DFT results

When RbPa(PO4)2 (space group P-3) is calculated with r²SCAN shifted to the HSE06 gap, the ordinary-ray index of refraction at a wavelength of 589 nm is 1.65 and the refractive index at 589 nm for light polarized along c is 1.68.
We ran r²SCAN shifted to the HSE06 gap on KRh(SO4)2 (space group C2/m) and found that its refractive index at 589 nm for light polarized at 42° to a is 1.76, its n at 589 nm along the indicatrix axis 36° from the crystallographic c axis is 1.80 and its refractive index for 589 nm light polarised parallel to the b-axis is 1.81.
We ran r²SCAN shifted to the HSE06 gap on Sr3MgRu2O9 (space group P-3m1) and found that its ordinary-ray index of refraction at a wavelength of 589 nm is 2.65 and its refractive index at 589 nm for light polarized along c is 2.75.
We ran r²SCAN shifted to the HSE06 gap on Ba6Lu2Mo3O18 (space group R-3m) and found that its ordinary-ray index of refraction at a wavelength of 589 nm is 2.29 and its refractive index at 589 nm for light polarized along c is 2.23.